ZrTaFe2 [P4/mmm], on the lattice of ZrTaRu2 by HISS -> computed energy band gap 0.00 eV
AlBP2 [R3m], at 6 GPa by N12-SX -> computed energy band gap 1.13 eV
HfSnO4 [P-421m] by hybrid DFT (HSE06) -> computed energy band gap 4.41 eV
In2Al3P4As [R3m] by HSE12s -> computed energy band gap 1.29 eV
hafnium(IV) selenide [R-3m], -3% biaxial strain in the (0001) plane by r2SCAN+D3(BJ) (remark: doubtful: two programs disagree under rev-vdW-DF2) -> computed energy band gap 0.27 eV [measured: HfSe2 (P-3m1): band gap = 1.13 eV (n-type)]
Au2CdSiSe2Te2 [Fmm2] by DFT-PBEsol -> computed energy band gap 0.00 eV
TiZn2Sb [P4/mmm] by BLYP -> computed energy band gap 0.00 eV
LaCoAl5 [P4/mmm], at 1.5 GPa by DFT (r2SCAN) -> computed energy band gap 0.00 eV
CaAg3Ga2 [P6/mmm] by hybrid DFT (HSE06) -> computed energy band gap 0.00 eV
Ag2AlGaS4 [I-4] by PBEsol+D3(BJ) -> computed energy band gap 1.47 eV
Ba2SrWO6 [C2/m] by hybrid DFT (HSE06) -> computed energy band gap 4.35 eV
rutile zinc(II) fluoride by HSE06@PBE -> computed energy band gap 6.06 eV [measured: band gap = 7.0 eV]
SrCdO2 [P3121], on the lattice of SrZnO2 by M06-SX -> computed energy band gap 3.42 eV
ScInCu2O4 [P-3m1], 1 + 1 superlattice by r2SCAN0 -> computed energy band gap 3.06 eV
InAl2As2Sb [Cm] by PBE0+SOC -> computed energy band gap 1.29 eV
Zr3Sn [Pm-3m] by DFT (r2SCAN) -> computed energy band gap 0.00 eV [measured: Zr3Sn (A15, Pm-3n): band gap = 0 eV (a metal, no gap)]